{"compound": "clean Si(001)-(2×1) surface", "system": "reaction Ge2H6(g) → Ge2H5* + H* (dissociative adsorption) at the two atoms of one dimer (bare Si and bare Si), slab model with a 2.36 nm² lateral cell", "method": "r²SCAN+rVV10", "zero-point correction to Ea from the adsorbed state [eV]": -0.04, "zero-point vibrational contribution to the energy of the activated complex, relative to the separated reactants [eV]": -0.03, "ZPE contribution to the adsorption energy of the precursor state before reaction [eV]": 0.01, "zero-point vibrational energy (ZPVE) correction to the reaction energy of the product relative to the separated reactants [eV]": 0.03}